Calculated properties

With EAM (force field), we obtain for MoFePt$_2$ (P4/mmm) a shear modulus (VRH average) of 48.67 GPa, a Young's modulus E in the Hill approximation of 135.1 GPa, a stiffness matrix element C11 of 317.0 GPa, a stiffness matrix element C12 of 127.9 GPa, a stiffness matrix element C13 of 182.5 GPa and a stiffness matrix element C33 of 209.3 GPa. Calculations on Mn6CoNi (P-6m2) (1 + 1 superlattice) with MACE-MPA-0 (machine-learned potential) yield a shear modulus (VRH average) of 80.22 GPa, a Young's modulus E in the Hill approximation of 209.9 GPa, a stiffness matrix element C11 of 298.7 GPa, a stiffness matrix element C12 of 152.4 GPa, a stiffness matrix element C13 of 86.05 GPa and a stiffness matrix element C33 of 396.5 GPa. With MACE-MPA-0 (machine-learned potential), we obtain for NiPtAl$_4$ (P4/mmm) (1 + 1 superlattice) a shear modulus (VRH average) of 44.24 GPa, a Young's modulus E in the Hill approximation of 117.0 GPa, a Poisson's ratio from the Hill-averaged bulk and shear moduli of 0.323, a polycrystalline longitudinal sound velocity of 5.261 km/s, a polycrystalline shear wave velocity of 2.691 km/s and a Debye temperature from elastic wave velocities of 353.4 K. With PET-OMat-S (machine-learned potential), we obtain for Sn$_3$Pb$_3$Se$_2$Te$_4$ (Pm) a shear modulus (VRH average) of 15.26 GPa, a Young's modulus E in the Hill approximation of 39.37 GPa, a frequency of the highest optical mode at Γ in the computed cell of 135.8 cm-1, a Poisson's ratio from the Hill-averaged bulk and shear moduli of 0.290, a polycrystalline longitudinal sound velocity of 2.727 km/s and a polycrystalline shear wave velocity of 1.484 km/s. With PET-MAD-S 1.6 (machine-learned potential), we obtain for Ba$_2$Au$_2$In (Immm) a shear modulus (VRH average) of 16.13 GPa, a Young's modulus E in the Hill approximation of 42.51 GPa, a frequency of the highest optical mode at Γ in the computed cell of 99.21 cm-1, a Poisson's ratio from the Hill-averaged bulk and shear moduli of 0.318, a polycrystalline longitudinal sound velocity of 2.675 km/s and a polycrystalline shear wave velocity of 1.383 km/s. Calculations on Sr2AlInBi4 (Pmma) (2 + 2 superlattice) with PET-MAD-S 1.6 (machine-learned potential) yield a shear modulus (VRH average) of 12.16 GPa, a Young's modulus E in the Hill approximation of 32.72 GPa, a Poisson's ratio from the Hill-averaged bulk and shear moduli of 0.345, a polycrystalline longitudinal sound velocity of 2.561 km/s, a polycrystalline shear wave velocity of 1.245 km/s and a Debye temperature from elastic wave velocities of 133.3 K. With PET-OMat-S (machine-learned potential), we obtain for ordered HfTa$_{0.5}$Nb$_{0.5}$Mn$_2$ (P4/mmm) (1 + 1 superlattice) a shear modulus (VRH average) of 68.45 GPa, a Young's modulus E in the Hill approximation of 181.9 GPa, a stiffness matrix element C11 of 326.6 GPa, a stiffness matrix element C12 of 103.2 GPa, a stiffness matrix element C13 of 102.2 GPa and a stiffness matrix element C33 of 321.8 GPa. Calculations on TlRbLi$_2$TeSe (Pmm2) (3 + 3 superlattice) with MACE-MPA-0 (machine-learned potential) yield a shear modulus (VRH average) of 4.91 GPa, a Young's modulus E in the Hill approximation of 13.44 GPa, a Poisson's ratio from the Hill-averaged bulk and shear moduli of 0.368, a polycrystalline longitudinal sound velocity of 2.207 km/s, a polycrystalline shear wave velocity of 1.008 km/s and a Debye temperature from elastic wave velocities of 109.8 K.